amorphous CaMgSi2O6 network, reaction Mg-O + HF → Mg-F + H-O of one molecule with one Mg-O bond, at one 1.92 Å bond picked for a low transition state, with the attacked Mg bonded to 5 O, and the leaving O to 1 Si, 1 Mg and 1 Ca at angles of 119° and 131° to the bond, in the product; r²SCAN+rVV10 (remark: a learned potential made the glass; other bonds change too; the molecule falls apart with no barrier; the attacked bond doesn't fully break); Mg(attacked)–O(leaving) distance 2.10 Å; r(Mg_attacked–F_molecule) 2.01 Å; distance between the attacking molecule's fluorine and the transferring hydrogen 1.70 Å; distance d(O–H) between the leaving and transferred atoms 0.99 Å